Simulation summary

Compound, Space group, Case, Method, Remark, Result
"decomposition Al(CH3)2ClI* → Al(CH3)ClI* + CH3* on CuAl(001) in its η2 phase (Al/Cu-terminated, axes b < c < a)", -, -, optB88-vdW//rev-vdW-DF2, the same calculation in rev-vdW-DF2 missed its lab check, activation barrier from the adsorbed reactant 0.96 eV
rutile germania, -, "Cu substitutional on Ge (CuGe), charge 0, spin 3/2, about Cs symmetry, nucleus: O with 3 Ge at 1.87 to 1.93 Å, 4.44 Å from the atom with the most spin, mean of 2 alike", r²SCAN on HSE06 geometries, in a test radical the isotropic part was over 25% off the all-electron value, isotropic ¹⁷O hyperfine coupling a -1.81 MHz; axial ¹⁷O hyperfine coupling b (A∥ = a + 2b) -2.29 MHz
monoclinic zirconium dioxide, P2_1/c, "Si substitutional on Zr paired with an O vacancy (SiZr–VO), charge +1, spin 1/2, on the O site with 3 Zr at a mean 2.09 Å, about C1 symmetry, nucleus: O with 4 Zr at 2.12 to 2.34 Å, 2.12 Å from the atom with the most spin", r²SCAN on HSE06 geometries, this charge is never the stable one; in a test radical the isotropic part was over 25% off the all-electron value, isotropic ¹⁷O hyperfine coupling a -9.75 MHz; axial ¹⁷O hyperfine coupling b (A∥ = a + 2b) -1.79 MHz
tetragonal PbTiO3(001) film (space group P4mm) between two short-circuited RuO2-terminated SrRuO3(001) electrodes, -, "17-cation-plane film, PbO termination, cubic perovskite SrRuO3 electrodes coherently strained to the film, sharp single-domain model, top terminal cation plane fully La-substituted, polarization pointing down, away from the top interface", r²SCAN+rVV10, not checked against measurements, out-of-plane strain in the film's middle (relative to the bulk at the same in-plane lattice) -1.6 %; mean out-of-plane polar cation-anion offset in the bulk 0.41 Å
α-cristobalite SiO2(101) with 4.9 single silanols per nm², -, "band of the Mo-O stretch of O bonded to Mo and Si (mixed with the Si-O stretch of O bonded to Mo and Si; one mode per cell) at the reacting site before the step O-MoCl4* + H2S → O-MoCl3(SH)* + HCl (earlier: MoCl5 binds at O-H and loses Cl as HCl), 1.6 nm² cell", r²SCAN+rVV10, such values missed their lab check in r2SCAN+rVV10, harmonic wavenumber 956 cm-1; harmonic wavenumber with D in place of H 956 cm-1
clean m-HfO2(-111), -, "C atom (bonded to O and Co, and to O of the surface) of intact adsorbed CoCp(CO)2, coverage = 0.76/nm2", r²SCAN ΔSCF on r²SCAN+rVV10 geometries, not checked against measurements, initial-state part of the C 1s shift (relative to C bonded to O and Co in gaseous CoCp(CO)2) 0.94 eV
surface reaction CH3C(CH2)(CH3)NH2_ads → CH3C(CH)(CH3)NH2_ads + H_ads on single-crystal W(110), -, -, optB88-vdW//rev-vdW-DF2, the same calculation in rev-vdW-DF2 missed its lab check, activation barrier from the adsorbed reactant 0.57 eV
α-aluminum oxide, R-3c, "Ga substitutional on Al paired with a Zn substitutional on Al (GaAl–ZnAl), charge +1, spin 1, about C1 symmetry, nucleus: O with 3 Al at 1.87 to 1.96 Å and 1 Zn at 1.92 Å, 2.76 Å from the atom with the most spin", PBEsol on HSE06 geometries, "HSE06, which gave the structure, may spread the hole too far", isotropic ¹⁷O hyperfine coupling a -7.25 MHz; axial ¹⁷O hyperfine coupling b (A∥ = a + 2b) -12.7 MHz; quadrupole coupling eQVzz/h of ¹⁷O -4.17 MHz; net spin on the atom (in its Voronoi cell) 0.156 electrons